trigonal ordered Ge0.25Si0.75C in No. 156
functional: r²SCAN
volume: 11 Å³ per atom

AlC2Mo3 MAX phase
functional: PET-OMAD-S (machine-learned potential)
volume: 12 Å³ per atom